Task: estimate the DFT (PBEsol) result for ordered PtGe0.5Si0.5(100) in #31 (7.3 Å thin film).
Answer: density of states within about 0.2 eV of the Fermi level 0.399 states/eV per atom

Task: estimate the optB86b-vdW result for WVC2 in Pmm2.
Answer: density of states within about 0.4 eV of the Fermi level 0.679 states/eV per atom

Task: estimate the DFT-LDA result for P incorporated on the S sublattice (P_S) (site 2 of 2) in SnTiS2Se2 in #156 (25% P doping).
Answer: density of states within about 0.4 eV of the Fermi level 0.338 states/eV per atom

Task: estimate the HSE06@PBE result for α-cristobalite SiO2 in P43212.
Answer: calculated widest gap near the Fermi level 7.406 eV and calculated gap between filled and empty levels 7.406 eV
Experimentally, SiO2 (phase not stated) has a band gap of 9.0 eV (300 K).

Q: What does DFT (PBEsol) give for a neutral O vacancy (V_O) (next to 1 Mg and 3 Zn) in Zn4CdMgO6 in #25 (relative to the pure elements, supercell of 24 atoms)?
A: The formation energy is 4.3 eV.

Q: What does PBE+D3(BJ) give for a free-standing 2D crystal of Bi2PCl2I in #31 (1-layer slab)?
A: The formation energy is -0.5 eV/atom.

Task: estimate the LAK result for Sn incorporated on the Ga sublattice (Sn_Ga) (site 4 of 5) in AlGa5AsSb5 in #8 (10% Sn doping).
Answer: calculated gap between filled and empty levels 0.000 eV

Task: estimate the optB86b-vdW result for Mo3TaN4 in #12.
Answer: density of states within about 0.4 eV of the Fermi level 0.439 states/eV per atom

Q: What does DFT (PBE) give for a neutral Ga vacancy in zinc-blende GaP in F-43m (32-atom cell, P-rich)?
A: The formation energy is 3.5 eV.

Task: estimate the DFT (PBEsol) result for ordered Ta0.25Nb0.75O2(100) in #65 (6.9 Å thin film).
Answer: density of states within about 0.2 eV of the Fermi level 0.374 states/eV per atom

Task: estimate the rev-vdW-DF2 result for BiBa4P in #63.
Answer: volume 42 Å³/atom

Q: What does DFT (PBE) give for CoMnP in #62?
A: The density of states within about 0.4 eV of the Fermi level is 0.514 states/eV per atom, the spin polarisation near the Fermi level is -15.88 % and the largest spin moment on one atom is 2.561 μB.